Simulation summary

| crystal | symmetry | system | functional | remark | result | lab value |
|---|---|---|---|---|---|---|
| In₂Ga₂STe₃ | P3m1, trigonal | Pb at the In position (Pb_In) (next to 1 In and 3 Te), 1 out of 8 | rev-vdW-DF2 | doubtful: the moment doesn't fit the electron count, so bands are partly filled on this k-mesh | M_tot per cell 0.557 μ_B; max. atomic spin moment m_s 0.100 μ_B | - |
| Sc₂Ga₃AlN₆ | P3m1, trigonal | - | DFT (r2SCAN) | doubtful: it includes the strain energy of another functional's geometry | formation energy per atom -1.02 eV per atom | - |
| MgZnO₂(11-20) surface | R3m, rhombohedral | 8.1 Å slab | DFT-PBEsol | - | mean nearest-neighbour (NN) spacing 1.920 Å; distance between the top and bottom atomic planes of the slab 6.489 Å; min. internuclear distance 1.851 Å | - |
| NaLiCl2 | R-3m | - | PBE+D3(BJ) | doubtful: it includes the strain energy of another functional's geometry | formation energy per atom -1.98 eV per atom | - |
| Ga | Cmce | (010) surface, 19.1 Å film | DFT-PBE | doubtful: it includes the strain energy of another functional's geometry | E_surf 0.79 J m-2 | Ga (Cmce): mean surface energy 0.767 J/m² (283 to 293 K) |
| WMoTe4 | P-6m2 | - | DFT (r2SCAN) | doubtful: it includes the strain energy of another functional's geometry | formation energy per atom -0.21 eV per atom | - |
| Sn₂ZnO₃ | P2₁/m, monoclinic | - | HSE03 | - | calculated band-gap energy 1.41 eV | - |
| InGaZnO₄ | R3m, rhombohedral | Pb at the Ga position (Pb_Ga), 1 out of 4 | DFT-PBE | doubtful | M_tot per cell 0.119 μ_B; max. atomic spin moment m_s 0.026 μ_B | - |
| rutile CrO₂ | P4₂/mnm, tetragonal | Sc at the Cr position (Sc_Cr), 1 out of 8 | DFT-PBEsol | - | ΔE_sub -2.66 eV | - |
| CaI₂(001) surface | Pnnm, orthorhombic | 9.1 Å slab | HSE06@PBE | - | ionization potential 6.89 eV | - |
| SrMgCuSb₂(11-20) surface | P3m1, trigonal | 8.9 Å slab | PBE+D3 | doubtful | density of states within about 0.2 eV of the Fermi energy 0.222 states/eV per atom | - |
| Li₂NaPb | Fm-3m, cubic | - | RPBE | doubtful | density of states within about 0.4 eV of the Fermi energy 0.398 states/eV per atom | - |
| Ba₄Se₃S | Pm-3m, cubic | - | DFT-PBE | - | direction-averaged hole mass m_h (harmonic mean) 0.513 m_0; Hill shear modulus 21.91 GPa; Hill Young's modulus E_H 54.95 GPa; maximum zone-centre vibrational frequency of the computational cell 128.1 cm⁻¹; mixing enthalpy with respect to Fm-3m BaS and Fm-3m BaSe 9.043 meV atom⁻¹; Poisson's ratio (Hill) 0.254 | - |
| alpha-quartz GeO2 | P3121 | (0001) surface, 9.6 Å film | DFT-PBE | - | E_surf 0.50 J m-2 | - |
| AgI | I-4m2, tetragonal | S at the I position (S_I), 1-in-16 doping, with +3% equibiaxial strain parallel to (001) | DFT-PBE | - | length of lattice vector a 4.827 Å; lattice parameter c 6.133 Å; ⟨d_NN⟩ (dopant site, 4-fold coordination) 2.451 Å; relative change in mean atomic volume -2.864 % | - |
| HfTiCSi(100) surface | Pmn2₁, orthorhombic | 9.1 Å slab | DFT (r2SCAN) | - | workfunction 3.39 eV | - |